Relaxed structures from a DFT study of an ordered monolayer of the thiol C12H10S (R-SH → RS* + ½ H2, R = biphenyl-4-yl) on bare NiAl(110)

They can include metastable forms, forms that only their symmetry keeps from distorting, and reference structures, such as a clean host or a free molecule. Many lattices were held, and may come from another functional. Learned potentials proposed many of the starting structures, and made any amorphous part.

A slab (16 Al, 24 C, 18 H, 16 Ni and 2 S atoms), relaxed in rev-vdW-DF2 with the first 16 atoms held:
76
Lattice="5.7149 0 0 0 8.0821 0 0 0 36" pbc="T T F"
Al 1.429 0 1
Al 4.286 0 1
Ni 0 2.021 1
Ni 2.857 2.021 1
Al 1.429 4.041 1
Al 4.286 4.041 1
Ni 0 6.062 1
Ni 2.857 6.062 1
Ni 0 0 3.021
Ni 2.857 0 3.021
Al 1.429 2.021 3.021
Al 4.286 2.021 3.021
Ni 0 4.041 3.021
Ni 2.857 4.041 3.021
Al 1.429 6.062 3.021
Al 4.286 6.062 3.021
Ni 0.021 1.968 5.062
Ni 2.838 1.973 5.06
Al 1.429 3.998 5.064
Al 4.284 3.987 5.057
Ni 2.877 6.013 5.06
Ni 5.694 6.009 5.062
Al 1.432 8.028 5.057
Al 4.286 8.039 5.064
Al 4.287 1.99 7.042
Al 1.428 6.032 7.042
Al 1.432 1.935 7.139
Ni 2.907 3.983 7.098
Ni 5.657 3.995 7.084
Al 4.285 5.976 7.138
Ni 0.059 8.037 7.083
Ni 2.807 8.024 7.098
S 1.413 3.795 8.787
S 4.304 7.836 8.785
H 3.379 2.027 10.078
H 2.351 6.061 10.084
C 1.381 2.83 10.298
C 4.347 6.871 10.295
C 2.496 2.1 10.719
C 3.236 6.138 10.721
H 5.11 3.522 10.816
H 0.619 7.569 10.805
C 0.262 2.933 11.133
C 5.47 6.977 11.125
C 2.49 1.478 11.964
C 3.25 5.516 11.967
H 3.383 0.921 12.257
H 2.36 4.956 12.264
C 0.273 2.313 12.379
C 5.466 6.357 12.372
C 1.386 1.577 12.836
C 4.357 5.617 12.834
H 5.103 2.427 13.008
H 0.638 6.474 12.998
H 2.488 3.893 13.907
H 3.264 7.94 13.904
C 1.411 0.968 14.19
C 4.339 5.008 14.187
C 2.462 0.12 14.597
C 3.292 4.156 14.597
H 5.284 1.906 14.88
H 0.468 5.947 14.871
C 0.4 1.244 15.132
C 5.354 5.284 15.125
C 3.25 3.624 15.886
C 2.51 7.671 15.886
H 2.422 2.967 16.167
H 3.341 7.018 16.165
C 0.445 0.71 16.419
C 5.315 4.749 16.412
C 4.259 3.923 16.805
C 1.502 7.968 16.808
H 5.357 0.949 17.122
H 0.404 4.989 17.112
H 4.228 3.508 17.815
H 1.539 7.554 17.819

A slab (16 Al, 24 C, 18 H, 16 Ni and 2 S atoms), relaxed in rev-vdW-DF2 with the first 16 atoms held:
76
Lattice="5.7149 0 0 0 8.0821 0 0 0 36" pbc="T T F"
Al 1.429 0 1
Al 4.286 0 1
Ni 0 2.021 1
Ni 2.857 2.021 1
Al 1.429 4.041 1
Al 4.286 4.041 1
Ni 0 6.062 1
Ni 2.857 6.062 1
Ni 0 0 3.021
Ni 2.857 0 3.021
Al 1.429 2.021 3.021
Al 4.286 2.021 3.021
Ni 0 4.041 3.021
Ni 2.857 4.041 3.021
Al 1.429 6.062 3.021
Al 4.286 6.062 3.021
Al 4.286 4.045 5.045
Al 1.428 8.075 5.046
Al 4.289 0.003 5.052
Ni 2.85 2.02 5.097
Ni 5.708 2.018 5.096
Al 1.432 4.036 5.053
Ni 5.714 6.048 5.06
Ni 2.857 6.073 5.06
Al 1.42 1.92 7.105
Al 4.277 2.115 7.104
Ni 2.91 4.092 7.054
Ni 5.701 4.083 7.06
Al 4.295 6.038 7.114
Al 1.438 6.081 7.111
Ni 0.05 8.026 7.055
Ni 2.846 8.037 7.06
S 4.232 0.402 8.749
S 1.376 3.63 8.744
H 4.67 4.756 9.889
H 1.812 7.327 9.877
C 3.654 0.235 10.433
C 0.8 3.764 10.431
C 5.289 4.377 10.711
C 2.431 7.693 10.704
H 5.399 1.205 11.279
H 2.549 2.787 11.26
C 4.439 0.723 11.485
C 1.587 3.261 11.474
C 4.846 4.464 12.028
C 1.989 7.581 12.02
H 3.87 4.922 12.205
H 1.019 7.109 12.19
C 3.984 0.603 12.796
C 1.133 3.359 12.787
C 2.742 0.005 13.1
C 5.601 3.943 13.1
H 4.623 0.99 13.593
H 1.776 2.966 13.578
H 3.44 5.342 14.088
H 0.557 6.7 14.064
C 5.088 3.976 14.492
C 2.231 8.028 14.493
C 3.949 4.733 14.838
C 1.081 7.283 14.826
H 3.751 1.263 15.333
H 0.867 2.612 15.304
C 2.868 0.652 15.533
C 5.71 3.235 15.517
C 3.455 4.748 16.142
C 0.591 7.246 16.131
H 2.57 5.345 16.372
H 5.411 6.658 16.35
C 2.387 0.604 16.841
C 5.226 3.262 16.825
C 4.094 4.015 17.146
C 1.244 7.945 17.149
H 2.91 1.165 17.62
H 0.021 2.674 17.592
H 3.712 4.032 18.169
H 0.864 7.91 18.173

A slab (16 Al, 24 C, 18 H, 16 Ni and 2 S atoms), relaxed in rev-vdW-DF2 with the first 16 atoms held:
76
Lattice="5.7149 0 0 0 8.0821 0 0 0 36" pbc="T T F"
Al 1.429 0 1
Al 4.286 0 1
Ni 0 2.021 1
Ni 2.857 2.021 1
Al 1.429 4.041 1
Al 4.286 4.041 1
Ni 0 6.062 1
Ni 2.857 6.062 1
Ni 0 0 3.021
Ni 2.857 0 3.021
Al 1.429 2.021 3.021
Al 4.286 2.021 3.021
Ni 0 4.041 3.021
Ni 2.857 4.041 3.021
Al 1.429 6.062 3.021
Al 4.286 6.062 3.021
Al 1.412 0.051 5.048
Ni 2.841 6.098 5.026
Al 4.301 0.042 5.069
Ni 2.885 2.064 5.077
Ni 5.691 2.081 5.077
Al 1.431 4.082 5.052
Al 4.289 4.101 5.069
Ni 0.028 6.111 5.08
Ni 2.808 0.048 6.991
Al 1.426 2.033 7.037
Ni 0.027 0.035 7.132
Ni 2.872 4.12 7.073
Ni 5.709 4.111 7.078
Al 4.277 6.111 7.067
Al 4.278 2.146 7.175
Al 1.445 6.161 7.171
S 1.396 4.175 8.822
S 4.519 0.603 8.953
H 4.841 5.753 9.812
C 1.178 5.243 10.248
H 1.45 0.597 10.31
C 5.213 1.538 10.32
C 5.66 5.829 10.535
H 3.379 2.647 10.577
C 0.771 1.276 10.837
C 4.365 2.422 10.994
H 3.182 4.884 10.966
C 2.214 5.336 11.184
C 5.463 6.482 11.748
H 4.488 6.939 11.921
C 1.146 1.84 12.057
C 4.76 2.987 12.203
C 1.999 5.976 12.4
H 2.126 1.571 12.457
H 4.06 3.659 12.702
C 0.758 6.556 12.726
C 0.289 2.686 12.789
H 2.824 6.008 13.115
H 4.305 8.055 13.528
C 0.526 7.204 14.039
C 0.638 3.18 14.144
H 2.613 2.275 14.218
C 5.056 7.917 14.31
H 4.476 4.229 14.479
C 1.866 2.863 14.755
C 5.44 3.942 14.902
H 2.392 6.542 14.94
C 1.468 7.106 15.081
C 4.82 0.402 15.56
H 3.885 0.939 15.736
C 2.153 3.264 16.06
C 0.01 4.342 16.204
C 1.24 7.686 16.327
H 3.116 2.997 16.504
C 0.053 0.292 16.58
C 1.225 3.999 16.798
H 4.993 4.943 16.752
H 1.996 7.586 17.111
H 5.588 0.751 17.554
H 1.451 4.312 17.82

A slab (20 Al, 24 C, 18 H, 20 Ni and 2 S atoms), relaxed in rev-vdW-DF2 with the first 20 atoms held:
84
Lattice="-8.5724 8.0821 0 -2.8575 -4.0411 0 0 0 36" pbc="T T F"
Ni -2.857 -2.02 1
Al -4.286 0 1
Al -1.429 0 1
Ni -8.572 2.021 1
Ni -5.715 2.021 1
Ni -2.858 2.021 1
Al -10.001 4.041 1
Al -7.144 4.041 1
Al -4.286 4.041 1
Ni -8.572 6.062 1
Al -4.286 -2.021 3.021
Al -1.429 -2.021 3.021
Ni -5.715 0 3.021
Ni -2.857 0 3.021
Ni 0 0 3.021
Al -7.144 2.021 3.021
Al -4.286 2.021 3.021
Ni -8.572 4.041 3.021
Ni -5.715 4.041 3.021
Al -7.144 6.062 3.021
Al -4.28 -0.042 5.049
Ni -2.859 1.958 5.027
Ni -8.576 6.03 5.045
Ni -2.833 -2.083 5.082
Al -1.425 -0.046 5.071
Ni -8.561 1.966 5.077
Ni -5.741 1.968 5.055
Al -9.981 3.994 5.09
Al -7.152 3.998 5.078
Al -4.308 3.974 5.061
Ni -5.727 -0.068 6.981
Al -4.323 -2.008 7.071
Ni -2.897 -0.081 7.091
Al -4.282 1.949 7.121
Ni -5.718 3.957 7.113
Al -9.964 5.957 7.141
Al -7.147 6.061 7.076
Ni -8.561 8.059 7.11
Al -7.142 1.872 7.154
Ni -8.526 3.958 7.164
S -1.46 -0.064 8.811
S -7.044 3.709 8.925
H -4.745 2.014 9.774
C -6.889 2.256 9.996
H -3.485 -1.616 10.228
C -1.362 -1.232 10.165
C -5.658 1.636 10.249
H -7.817 7.136 10.359
H -8.988 2.283 10.472
C -2.52 -1.791 10.712
C -8.028 1.811 10.676
C -8.694 6.636 10.777
C -5.585 0.561 11.132
H -4.614 0.101 11.325
C -7.941 0.756 11.577
H -2.353 1.906 11.609
C -2.42 -2.587 11.849
C -6.721 0.103 11.822
C -8.608 5.849 11.921
H -5.99 4.437 12.067
H -3.316 -3.059 12.249
H -7.644 5.735 12.423
C -2.951 1.917 12.524
C -9.755 5.248 12.471
C -3.801 3.009 12.766
H -7.739 3.536 13.115
H -2.285 -0.039 13.159
C -2.924 0.82 13.386
C -9.678 4.349 13.64
C -8.563 3.515 13.833
C -4.623 2.967 13.907
H -5.283 3.811 14.128
H -3.041 -3.175 14.441
C -3.748 0.791 14.513
C -10.744 4.253 14.554
C -4.595 1.872 14.77
C -8.52 2.608 14.892
H -7.648 1.96 15.008
H -3.741 -0.077 15.178
C -7.849 7.381 15.606
H -5.237 1.864 15.654
C -9.596 2.508 15.778
H -8.693 7.315 16.296
H -6.715 5.826 16.596

A slab (20 Al, 24 C, 18 H, 20 Ni and 2 S atoms), relaxed in rev-vdW-DF2 with the first 20 atoms held:
84
Lattice="-8.5724 8.0821 0 -2.8575 -4.0411 0 0 0 36" pbc="T T F"
Ni -2.857 -2.02 1
Al -4.286 0 1
Al -1.429 0 1
Ni -8.572 2.021 1
Ni -5.715 2.021 1
Ni -2.858 2.021 1
Al -10.001 4.041 1
Al -7.144 4.041 1
Al -4.286 4.041 1
Ni -8.572 6.062 1
Al -4.286 -2.021 3.021
Al -1.429 -2.021 3.021
Ni -5.715 0 3.021
Ni -2.857 0 3.021
Ni 0 0 3.021
Al -7.144 2.021 3.021
Al -4.286 2.021 3.021
Ni -8.572 4.041 3.021
Ni -5.715 4.041 3.021
Al -7.144 6.062 3.021
Ni -2.867 -2.088 5.044
Ni -5.68 1.975 5.049
Al -4.294 -0.066 5.062
Al -1.436 -0.045 5.052
Ni -8.588 1.975 5.075
Ni -2.875 1.976 5.057
Al -10.003 3.991 5.089
Al -7.135 3.996 5.058
Al -4.28 4.004 5.058
Ni -8.569 6.006 5.081
Ni -2.873 -0.077 7.005
Al -7.104 2.022 7.033
Al -1.474 -2.041 7.102
Ni -5.692 -0.091 7.093
Ni -0.099 -0.054 7.085
Al -4.279 1.883 7.144
Ni -8.482 4.009 7.089
Ni -5.691 4.014 7.092
Al -7.133 5.992 7.145
Al -4.299 -2.094 7.167
S -10.038 3.807 8.781
S -4.291 3.785 8.833
C -4.507 2.467 10.04
H -6.655 2.715 10.108
H -6.008 5.439 10.058
H -2.394 2.038 10.217
C -7.524 6.967 10.312
C -5.788 2.201 10.538
C -3.399 1.804 10.582
C -6.816 5.821 10.689
H -0.523 0.275 10.838
C -8.547 7.458 11.133
C -3.584 0.872 11.598
C -5.956 1.27 11.559
H -6.97 1.044 11.898
C -7.158 5.153 11.863
H -2.705 0.39 12.028
C -4.861 0.58 12.112
H -6.589 4.262 12.144
C -8.875 6.78 12.304
C -8.203 5.605 12.689
H -3.227 -1.518 12.752
H -1.112 -0.918 12.928
C -5.046 -0.418 13.187
H -7.958 2.938 13.16
C -4.1 -1.436 13.405
H -6.928 0.395 13.893
C -8.581 4.869 13.915
C -6.183 -0.395 14.017
C -8.369 3.481 14.015
C -4.274 -2.381 14.417
H -3.507 -3.144 14.571
C -3.515 2.686 15.01
C -9.161 5.528 15.014
H -9.311 6.61 14.981
H -8.57 1.699 15.214
C -2.559 1.689 15.22
C -8.72 2.781 15.167
H -4.416 2.72 15.628
H -2.708 0.936 15.998
C -9.517 4.827 16.166
C -9.296 3.45 16.25
H -9.964 5.363 17.007
H -9.582 2.898 17.148

A slab (20 Al, 24 C, 18 H, 20 Ni and 2 S atoms), relaxed in rev-vdW-DF2 with the first 20 atoms held:
84
Lattice="2.8575 8.0821 0 -5.7149 4.0411 0 0 0 36" pbc="T T F"
Ni -2.857 2.021 1
Ni 0 2.021 1
Al -4.286 4.041 1
Al -1.429 4.041 1
Al 1.429 4.041 1
Ni -2.857 6.062 1
Ni 0 6.062 1
Al -1.429 8.082 1
Al 1.429 8.082 1
Ni -2.858 10.103 1
Ni 0 0 3.021
Al -1.429 2.021 3.021
Ni -2.857 4.041 3.021
Ni 0 4.041 3.021
Al -4.286 6.062 3.021
Al -1.429 6.062 3.021
Al 1.429 6.062 3.021
Ni -2.857 8.082 3.021
Ni 0 8.082 3.021
Al -1.429 10.103 3.021
Al -4.284 3.995 5.038
Al -1.414 4.012 5.045
Ni -2.864 6.038 5.036
Ni 0.004 10.058 5.023
Ni 0.016 1.978 5.085
Ni -0.001 6.025 5.059
Al -4.292 8.04 5.061
Al -1.44 8.05 5.075
Al 1.425 8.053 5.072
Ni -2.864 10.06 5.085
Ni -2.845 3.99 6.978
Al -1.459 2.014 7.085
Ni -5.607 4.025 7.061
Ni -0.024 3.976 7.094
Al -4.244 5.975 7.138
Al -1.457 5.986 7.12
Al 1.412 6.062 7.063
Ni -0.115 8.034 7.076
Ni -2.871 8.089 7.102
Al -1.397 10.08 7.142
S 1.479 7.857 8.736
S -4.253 7.803 8.869
H -1.762 6.64 9.781
H -2.179 10.123 9.877
C -3.902 6.488 10.052
C -2.572 6.144 10.326
C 1.632 7.02 10.315
H -0.259 2.092 10.573
C -2.992 10.234 10.602
C -4.93 5.879 10.781
H -0.183 7.921 11.067
C -2.278 5.194 11.297
C 0.643 7.236 11.28
H -1.226 4.966 11.479
C -4.622 4.935 11.76
C -2.946 9.557 11.815
C -3.291 4.565 12.048
H -2.085 8.921 12.038
H -5.452 4.474 12.298
C 0.7 6.554 12.495
H -0.859 3.38 12.578
C 1.743 5.65 12.771
C -2.961 3.584 13.113
H -2.977 7.191 13.099
H -0.103 6.7 13.223
C -1.655 3.072 13.259
C -3.933 3.14 14.032
H -4.956 3.517 13.975
C -3.36 7.619 14.03
C -3.938 8.902 14.02
C -1.338 2.166 14.269
H -0.307 1.813 14.366
C -0.765 10.302 15.033
C -2.321 1.728 15.159
C 1.241 5.361 15.22
H -2.868 5.864 15.181
H 0.799 6.361 15.241
C -3.309 6.865 15.202
H -1.549 9.97 15.719
H 0.784 9.101 15.953
C 1.291 4.606 16.392
C -3.838 7.378 16.389
H 0.875 5.014 17.315
H -3.801 6.788 17.308
